Crystal & Space group & Case & Functional & Remark & ²⁷Al isotropic hyperfine coupling constant [MHz] & ²⁷Al anisotropic hyperfine constant b (A∥ = a + 2b) [MHz] \\
\hline
wurtzite AlN & P63mc & O on N's site next to Zr on Al's site, charge 0, spin 1, about Cs symmetry, nucleus: Al with 4 N at 1.85 to 1.90 Å, 3.33 Å from the atom with the most spin & r2SCAN on HSE06 geometries & the ground state is unsure; the isotropic part lacks core polarization & 5.47 & 0.36 \\
alpha-aluminium oxide & R$\bar{3}$c, #167 & $\mathrm{Zr_{Al}}$-$\mathrm{Mg_{Al}}$ pair, charge -1, spin 1/2, about C1 symmetry, nucleus: Al with 6 O at 1.80 to 2.00 Å, 3.27 Å from the atom with the most spin & DD-PBE0 on HSE06 geometries & the isotropic part lacks core polarization & 15.0 & 0.79 \\